DFT results

compound	system	functional	remark	result
Cl-covered m-HfO<sub>2</sub>(-111) (terminal: 2.3 nm⁻², bridging: 6.9 nm⁻²)	reaction Mo(PhEt)2 → Mo(PhEt)* + PhEt (Mo(PhEt)2 = bis(ethylbenzene)molybdenum), 1.31 nm² surface unit cell	rev-vdW-DF2//r2SCAN+rVV10	r2SCAN+rVV10 missed its lab check on barriers; a lower path may exist; a spin crossing wasn't calculated; includes the strain of a crowded layer; the saddle may be that of another motion	apparent activation energy relative to the separated reactants 0.86 eV
TiN (100), bare	reaction [C2H5S]* + Ru(EtCp)2 → EtCp* + [C2H5S]Ru(EtCp) (Ru(EtCp)2 = bis(ethylcyclopentadienyl)ruthenium) at a full inhibitor layer of diethyl disulfide (bound by Et2S2 → 2 C2H5S*; 2.8 per nm²), cell footprint 1.78 nm², gas pressure set to 10 Pa	transition-state theory on optB88-vdW//r2SCAN+rVV10	not checked against measurements; from a constrained structure, not a true saddle; its electronic state is in doubt; with estimated vibrations	log10[k(250 °C)/s⁻¹] for the adsorbed precursor state reacting -36.0